First-principles data

crystal & method & remark & result & experiment \\
\hline
KNbO3/KTaxNb1−xO3 (x = 0.25) interface, coherently strained to (001)-oriented KNbO3 & a dielectric-dependent hybrid+SOC & this method failed a lab check: barrier for electrons & ΔE_c (KTa0.25Nb0.75O3 relative to KNbO3) 0.081 eV & - \\
BaTiO3/BiScO3 interface, coherently strained to (001)-oriented BiScO3 & a dielectric-dependent hybrid+SOC & this method failed a lab check: barrier for electrons & ΔE_c (BiScO3 relative to BaTiO3) 0.935 eV & - \\
InAs0.5625P0.4375/In0.9375Ga0.0625As on GaAs0.0625Sb0.9375(001) & HSE06+SOC & - & ΔE_c (In0.9375Ga0.0625As relative to InAs0.5625P0.4375) -0.206 eV; ΔE_v (InAs0.5625P0.4375 relative to In0.9375Ga0.0625As) -0.123 eV; calculated energy gap of InAs0.5625P0.4375 0.616 eV; calculated energy gap of In0.9375Ga0.0625As 0.286 eV & - \\
In0.0625Al0.4375Ga0.5N/InxGa1−xN (x = 0.125) interface, coherently strained to (0001)-oriented GaN & HSE06+SOC & - & ΔE_c (In0.125Ga0.875N relative to In0.0625Al0.4375Ga0.5N) -0.666 eV; calculated energy gap of In0.0625Al0.4375Ga0.5N 3.827 eV; calculated energy gap of In0.125Ga0.875N 2.746 eV & - \\
InxGa1−xSb (x = 0.3125)/AlAs1−xSbx (x = 0.875) interface, coherently strained to (001)-oriented AlSb & HSE06+SOC & - & ΔE_c (AlAs0.125Sb0.875 relative to In0.3125Ga0.6875Sb) 0.559 eV; ΔE_v (In0.3125Ga0.6875Sb relative to AlAs0.125Sb0.875) 0.536 eV; calculated energy gap of In0.3125Ga0.6875Sb 0.323 eV; calculated energy gap of AlAs0.125Sb0.875 1.419 eV & - \\
In0.5Al0.0625Ga0.4375As0.75P0.25/InAs1−xPx (x = 0.625) interface, coherently strained to (110)-oriented InP & HSE06+SOC & - & ΔE_c (InAs0.375P0.625 relative to In0.5Al0.0625Ga0.4375As0.75P0.25) 0.029 eV; ΔE_v (In0.5Al0.0625Ga0.4375As0.75P0.25 relative to InAs0.375P0.625) 0.077 eV; calculated energy gap of In0.5Al0.0625Ga0.4375As0.75P0.25 0.871 eV; calculated energy gap of InAs0.375P0.625 0.977 eV & - \\
In0.5625Al0.25Ga0.1875As/InP on InP(001) & HSE06+SOC & - & ΔE_c (InP relative to In0.5625Al0.25Ga0.1875As) 0.080 eV; ΔE_v (In0.5625Al0.25Ga0.1875As relative to InP) 0.322 eV; calculated energy gap of In0.5625Al0.25Ga0.1875As 0.981 eV; calculated energy gap of InP 1.384 eV & - \\
InAs0.3125P0.6875/In0.6875Ga0.3125As on In0.6875Ga0.3125As(001) & HSE06+SOC & - & ΔE_c (In0.6875Ga0.3125As relative to InAs0.3125P0.6875) -0.276 eV; ΔE_v (InAs0.3125P0.6875 relative to In0.6875Ga0.3125As) -0.271 eV; calculated energy gap of InAs0.3125P0.6875 1.004 eV; calculated energy gap of In0.6875Ga0.3125As 0.457 eV & - \\
InxGa1−xSb (x = 0.1875)/AlSb interface, coherently strained to (001)-oriented GaSb & HSE06+SOC & - & ΔE_c (AlSb relative to In0.1875Ga0.8125Sb) 0.520 eV; ΔE_v (In0.1875Ga0.8125Sb relative to AlSb) 0.511 eV; calculated energy gap of In0.1875Ga0.8125Sb 0.425 eV; calculated energy gap of AlSb 1.456 eV & - \\
Ba0.5Ca0.5Sn0.25Ti0.75O3/BaTiO3 interface, coherently strained to (001)-oriented BaTiO3 & a dielectric-dependent hybrid+SOC & this method failed a lab check: barrier for electrons & ΔE_c (BaTiO3 relative to Ba0.5Ca0.5Sn0.25Ti0.75O3) -0.096 eV & - \\
Zn0.625Cd0.375Se0.5Te0.5/MgS0.375Te0.625 on GaSb(001) & HSE06+SOC & - & ΔE_c (MgS0.375Te0.625 relative to Zn0.625Cd0.375Se0.5Te0.5) 0.791 eV; ΔE_v (Zn0.625Cd0.375Se0.5Te0.5 relative to MgS0.375Te0.625) 0.461 eV; calculated energy gap of Zn0.625Cd0.375Se0.5Te0.5 1.516 eV; calculated energy gap of MgS0.375Te0.625 2.769 eV & - \\
LaScO3/BaxCa1−xSnO3 (x = 0.5) interface, coherently strained to (001)-oriented LaScO3 & a dielectric-dependent hybrid+SOC & this method failed a lab check: barrier for electrons & ΔE_c (Ba0.5Ca0.5SnO3 relative to LaScO3) -2.882 eV & - \\
β-(AlxGa1−x)2O3 (x = 0.375)/β-Al0.25In0.5Ga1.25O3 interface, coherently strained to (010)-oriented β-Ga2O3 & a dielectric-dependent hybrid+SOC & - & ΔE_c (β-Al0.25In0.5Ga1.25O3 relative to β-Al0.75Ga1.25O3) -1.099 eV; calculated energy gap of β-Al0.75Ga1.25O3 5.781 eV; calculated energy gap of β-Al0.25In0.5Ga1.25O3 4.582 eV & - \\
GaP/AlP interface, coherently strained to (001)-oriented GaP & HSE06+SOC & - & ΔE_c (AlP relative to GaP) -0.613 eV; ΔE_v (GaP relative to AlP) 0.599 eV; calculated energy gap of GaP 2.218 eV; calculated energy gap of AlP 2.204 eV & the interface of AlP with GaP (zincblende): valence band offset = 0.55 eV (GaP's edge is the higher) \\
InP1−xSbx (x = 0.5625)/In0.6875Al0.3125As0.1875Sb0.8125 interface, coherently strained to (001)-oriented InP0.4375Sb0.5625 & HSE06+SOC & - & ΔE_c (In0.6875Al0.3125As0.1875Sb0.8125 relative to InP0.4375Sb0.5625) 0.350 eV; ΔE_v (InP0.4375Sb0.5625 relative to In0.6875Al0.3125As0.1875Sb0.8125) -0.156 eV; calculated energy gap of InP0.4375Sb0.5625 0.369 eV; calculated energy gap of In0.6875Al0.3125As0.1875Sb0.8125 0.563 eV & - \\
In0.3125Ga0.6875As0.25P0.75/In0.125Ga0.875As0.625P0.375 interface, coherently strained to (001)-oriented GaAs & HSE06+SOC & - & ΔE_c (In0.125Ga0.875As0.625P0.375 relative to In0.3125Ga0.6875As0.25P0.75) -0.071 eV; ΔE_v (In0.3125Ga0.6875As0.25P0.75 relative to In0.125Ga0.875As0.625P0.375) -0.175 eV; calculated energy gap of In0.3125Ga0.6875As0.25P0.75 1.732 eV; calculated energy gap of In0.125Ga0.875As0.625P0.375 1.486 eV & - \\
InP/In0.8125Ga0.1875As0.4375P0.5625 interface, coherently strained to (001)-oriented InP & HSE06+SOC & - & ΔE_c (In0.8125Ga0.1875As0.4375P0.5625 relative to InP) -0.170 eV; ΔE_v (InP relative to In0.8125Ga0.1875As0.4375P0.5625) -0.226 eV; calculated energy gap of InP 1.384 eV; calculated energy gap of In0.8125Ga0.1875As0.4375P0.5625 0.988 eV & - \\
CdS/InxGa1−xP (x = 0.75) interface, coherently strained to (110)-oriented InP & HSE06+SOC & this method failed a lab check: barrier for electrons & ΔE_c (In0.75Ga0.25P relative to CdS) 0.164 eV & - \\
β-(AlxGa1−x)2O3 (x = 0.25)/β-(AlxGa1−x)2O3 (x = 0.375) interface, coherently strained to (001)-oriented β-Al0.75Ga1.25O3 & a dielectric-dependent hybrid+SOC & - & ΔE_c (β-Al0.75Ga1.25O3 relative to β-Al0.5Ga1.5O3) 0.237 eV; calculated energy gap of β-Al0.5Ga1.5O3 5.611 eV; calculated energy gap of β-Al0.75Ga1.25O3 5.937 eV & - \\
Si1−xSnx (x = 0.09375)/Si1−xGex (x = 0.15625) interface, coherently strained to (001)-oriented Si0.84375Ge0.15625 & HSE06+SOC & - & ΔE_c (Si0.84375Ge0.15625 relative to Si0.90625Sn0.09375) 0.057 eV; ΔE_v (Si0.90625Sn0.09375 relative to Si0.84375Ge0.15625) 0.232 eV; calculated energy gap of Si0.90625Sn0.09375 0.772 eV; calculated energy gap of Si0.84375Ge0.15625 1.061 eV & - \\
InP1−xSbx (x = 0.1875)/HgxMg1−xS (x = 0.5) interface, coherently strained to (110)-oriented InP & HSE06+SOC & this method failed a lab check: barrier for electrons & ΔE_c (Hg0.5Mg0.5S relative to InP0.8125Sb0.1875) -0.287 eV & - \\
Al0.4375Ga0.5625Sb/AlAs0.1875Sb0.8125 on InAs(001) & HSE06+SOC & - & ΔE_c (AlAs0.1875Sb0.8125 relative to Al0.4375Ga0.5625Sb) -0.026 eV; ΔE_v (Al0.4375Ga0.5625Sb relative to AlAs0.1875Sb0.8125) 0.385 eV; calculated energy gap of Al0.4375Ga0.5625Sb 1.113 eV; calculated energy gap of AlAs0.1875Sb0.8125 1.472 eV & - \\
Hg0.1875Cd0.8125Se/MgS0.3125Te0.6875 on Hg0.1875Cd0.8125Se(001) & HSE06+SOC & - & ΔE_c (MgS0.3125Te0.6875 relative to Hg0.1875Cd0.8125Se) 1.736 eV; ΔE_v (Hg0.1875Cd0.8125Se relative to MgS0.3125Te0.6875) -0.055 eV; calculated energy gap of Hg0.1875Cd0.8125Se 1.040 eV; calculated energy gap of MgS0.3125Te0.6875 2.721 eV & - \\
InxAl1−xAs (x = 0.125)/AlAs1−xSbx (x = 0.375) interface, coherently strained to (001)-oriented In0.875Al0.125P & HSE06+SOC & - & ΔE_c (AlAs0.625Sb0.375 relative to In0.125Al0.875As) 0.130 eV; ΔE_v (In0.125Al0.875As relative to AlAs0.625Sb0.375) -0.341 eV; calculated energy gap of In0.125Al0.875As 1.769 eV; calculated energy gap of AlAs0.625Sb0.375 1.558 eV & - \\